Simulation summary

Q: What does DFT (r2SCAN) give for PdCuAg₄ in C2/m?
A: The volume is 15.9 Å³/atom.